First-principles data

## cubic Y2O3 (Ia-3), Si on Y's site next to a vacancy of Y
HSE06 hybrid DFT results
remark: the host may rearrange around Si_Y–v_Y(+1)
pairing energy for Si_Y• + V_Y× → (Si_Y-V_Y)• (> 0 is attractive): 1.37 eV